r2SCAN meta-GGA run on GaPtW₆ in #200 (remark: doubtful) finished: DOS within ~0.2 eV of EF = 0.421 states/eV per atom
rev-vdW-DF2 run on B2 RuAl in Pm-3m, -1.5% uniaxial strain along [111] finished: DOS within ~0.2 eV of EF = 0.784 states/eV per atom, mean magnitude of the group velocity on the Fermi surface = 5.623 10⁵ m/s, energy relative to the unstrained structure = 3.114 meV atom⁻¹, tension-positive uniaxial stress = -5.074 GPa
HSE06 hybrid DFT run on SnCdS2 in P3m1, on the lattice of SnHgS2 (remark: doubtful: it relaxed to a cell whose proportions differ from the given one's by over 8%) finished: DOS within ~0.2 eV of EF = 0.211 states/eV per atom, mean magnitude of the group velocity on the Fermi surface = 3.451 10⁵ m/s
r2SCAN meta-GGA run on ordered Sn₀.₅Si₀.₅P in #122 finished: DOS within ~0.2 eV of EF = 0.118 states/eV per atom
HSE12s run on SrMgRh2N2 in P4/mmm finished: DOS within ~0.2 eV of EF = 0.284 states/eV per atom
r2SCAN+SOC run on GaHf₂Sb₃ in #115, in the unit cell of Hf₂SnSb₃ finished: DOS within ~0.2 eV of EF = 0.405 states/eV per atom
r2SCAN meta-GGA run on ScHfTi2P2 in I4mm finished: DOS within ~0.2 eV of EF = 0.641 states/eV per atom, intraband plasma frequency ωp (isotropic average) = 3.755 eV, free-carrier plasma energy in the ab plane = 4.253 eV, c-axis Drude plasma frequency = 2.472 eV, bulk resistivity × MFP, directional mean = 13.69 10⁻¹⁶ Ω m², ab-plane ρ × λ = 10.70 10⁻¹⁶ Ω m²
WC run on HfNb5Pd2 in Immm, +2% biaxial strain in the (100) plane finished: DOS within ~0.2 eV of EF = 1.097 states/eV per atom
r2SCAN+rVV10 run on Sn₇C in #215, +4.5% [001]/[110] shear strain finished: DOS within ~0.2 eV of EF = 0.298 states/eV per atom, energy relative to the unstrained structure = 4.747 meV atom⁻¹, shear stress τ = 1.176 GPa
r2SCAN+SOC run on Au₂MgCaSi in #119, in the unit cell of CaMgAu₂Al finished: DOS within ~0.2 eV of EF = 0.505 states/eV per atom
revTPSS run on delafossite PdRhO₂, -3% [11-20] uniaxial strain, lateral dimensions fixed finished: DOS within ~0.2 eV of EF = 0.141 states/eV per atom
DFT (PBEsol) run on TiHf₂Hg in #123 (remark: doubtful) finished: DOS within ~0.2 eV of EF = 0.947 states/eV per atom
SG4 run on Mo₂Ta₂Nb₃ in #166 finished: DOS within ~0.2 eV of EF = 0.937 states/eV per atom
r2SCAN meta-GGA run on Al₂CuPt₂ in #156, in the unit cell of Ni₂CuAl₂ finished: DOS within ~0.2 eV of EF = 0.378 states/eV per atom, intraband plasma frequency ωp (isotropic average) = 6.853 eV, free-carrier plasma energy in the ab plane = 7.652 eV, c-axis Drude plasma frequency = 4.878 eV, bulk resistivity × MFP, directional mean = 9.126 10⁻¹⁶ Ω m², ab-plane ρ × λ = 7.616 10⁻¹⁶ Ω m²
mBEEF run on PtCo₂Ti in #123, (001) plane strained biaxially by -2.25% (remark: doubtful) finished: DOS within ~0.2 eV of EF = 0.368 states/eV per atom, mean magnitude of the group velocity on the Fermi surface = 3.896 10⁵ m/s, spin polarisation in the vicinity of the Fermi level = -81.60 %, max. atomic spin moment ms = 1.420 Bohr magnetons, energy relative to the unstrained structure = 17.03 meV atom⁻¹, mean in-plane stress σ∥ (positive = tensile) = -9.629 GPa
r2SCAN meta-GGA run on Sc₂CdO in #160 finished: DOS within ~0.2 eV of EF = 0.635 states/eV per atom, mean magnitude of the group velocity on the Fermi surface = 2.886 10⁵ m/s, intraband plasma frequency ωp (isotropic average) = 3.296 eV, free-carrier plasma energy in the ab plane = 3.869 eV, c-axis Drude plasma frequency = 1.624 eV, bulk resistivity × MFP, directional mean = 17.55 10⁻¹⁶ Ω m²
r2SCAN+SOC run on Ta2PtCu3 in R-3m finished: DOS within ~0.2 eV of EF = 0.878 states/eV per atom
DFT-LDA run on YZrZn6 in P-6m2 finished: DOS within ~0.2 eV of EF = 0.453 states/eV per atom
r2SCAN+rVV10 run on Al₅CoY in #123, +1% uniaxial deformation along [100] finished: DOS within ~0.2 eV of EF = 0.256 states/eV per atom, energy relative to the unstrained structure = 1.016 meV atom⁻¹, tension-positive uniaxial stress = 1.972 GPa
DFT (PBEsol) run on SnPt₄Zr in #216, in the unit cell of ZrNi₄Sn finished: DOS within ~0.2 eV of EF = 0.294 states/eV per atom
HSE06 hybrid DFT run on WReS₂Se₂ in #8 finished: DOS within ~0.2 eV of EF = 0.310 states/eV per atom
HSE06 hybrid DFT run on InAl3N3As in R3m, -0.75% biaxial strain in the (0001) plane finished: DOS within ~0.2 eV of EF = 0.071 states/eV per atom, energy relative to the unstrained structure = 1.393 meV atom⁻¹, mean in-plane stress σ∥ (positive = tensile) = -2.151 GPa
OFR2 run on HfZr3C4 in Pm-3m, on the lattice of HfNb3C4 finished: DOS within ~0.2 eV of EF = 0.129 states/eV per atom
vdW-DF3-opt1 run on hcp Ru in #194 finished: DOS within ~0.2 eV of EF = 0.813 states/eV per atom, mean magnitude of the group velocity on the Fermi surface = 6.484 10⁵ m/s